Simulation summary

Compound, System, Theory, Remark, Shortest bond length O-Al [Å], Longest bond length O-Al [Å], Bond length O-Hf (to the adsorbate) [Å]
clean α-Al2O3(0001), "surface O atom (bonded to 3 Al, and to Hf of the adsorbate; 0.1 Å below the adsorbate-free surface's top heavy atom; one of 3 alike) beside the adsorbed product of the step Hf(NEtMe)4 → Hf(NEtMe)3* + NEtMe*, θ = 0.73 nm⁻²", r²SCAN+rVV10, the product may have lower forms, 1.79, 1.99, 2.28